Calculated properties

Within r²SCAN, AlCuTa(100) [Amm2, no. 38] is found to have an E_surf of 2.32 J/m2. Within r2SCAN+rVV10, SbSiSe(001) [Pnna, no. 52] is found to have an E_surf of 0.14 J/m2.